DFT results

r²SCAN predicts that triclinic H4Mn2P2SO9 (P1) (distant pair) (remark: not the ground state; doubtful: it includes the strain energy of another functional's geometry) has a pair association energy (negative favors association) of 0.303 eV.
PET-OMat-S (machine-learned potential) predicts that monoclinic Ga3B15P16O2 (Cm) (intermediate defect pair) (remark: doubtful: the cells may differ in a second way, such as a distortion that only some of them made, so their differences needn't come from the stated change) has a pair association energy (negative favors association) of -4.793 eV.
LDA predicts that rhombohedral In3Ga6As8Te (R3m) (distant pair) (remark: doubtful: it includes the strain energy of another functional's geometry) has a pair association energy (negative favors association) of 0.175 eV.
LDA gives triclinic Ga7AlSiAs7 (P1) (close dopant pair) (remark: doubtful: it includes the strain energy of another functional's geometry) a pair association energy (negative favors association) of 0.014 eV.
r²SCAN gives orthorhombic FeW7B4 (Imma) (intermediate defect pair) (remark: doubtful: the cell, or its vacuum, may be too small for this result) a pair association energy (negative favors association) of 0.117 eV.
PET-OMat-S (machine-learned potential) gives monoclinic Mo15Si2Sb10 (Cm) (intermediate defect pair) a pair association energy (negative favors association) of -0.064 eV.
HSE12s gives triclinic BeSe8 (P1) (distant pair) (remark: doubtful: it includes the strain energy of another functional's geometry) a pair association energy (negative favors association) of -0.914 eV.
MACE-MPA-0 (machine-learned potential) gives CoRh7Al8 (I4/mmm) (close pair) a pair association energy (negative favors association) of -0.040 eV.
LDA gives orthorhombic Sc4Sn2S7N (Immm) (distant pair) (remark: doubtful) a pair association energy (negative favors association) of 0.370 eV.
HSE06 gives Ag4Zn2Sn2S2Te5I (P1) (far pair) (remark: doubtful: it includes the strain energy of another functional's geometry) a pair association energy (negative favors association) of -0.272 eV.
rVV10 gives triclinic Pd3Nb6S16Br2 (P1) (distant pair) (remark: doubtful: the reference from which the result counts may be unsound) a pair association energy (negative favors association) of -0.222 eV.
TM gives trigonal Ga12Al4AsN13P2 (P3m1) (distant pair) (remark: doubtful: it includes the strain energy of another functional's geometry) a pair association energy (negative favors association) of -1.370 eV.
MACE-MPA-0 (machine-learned potential) predicts that monoclinic Hg2Zn6SeS7 (Pm) (distant pair) has a pair association energy (negative favors association) of -0.024 eV.
PET-OMat-S (machine-learned potential) gives trigonal Cd9Al2Zn13O24 (P31m) (intermediate defect pair) (remark: doubtful: the cells may differ in a second way, such as a distortion that only some of them made, so their differences needn't come from the stated change) a pair association energy (negative favors association) of 0.671 eV.
PBEsol predicts that triclinic AlGe9Si2 (P1) (intermediate defect pair) (remark: doubtful: the reference from which the result counts may be unsound) has a pair association energy (negative favors association) of 0.125 eV.
PET-OMAD-S (machine-learned potential) predicts that BaNb6ZnO9 (Cm) (close pair) has a pair association energy (negative favors association) of -0.004 eV.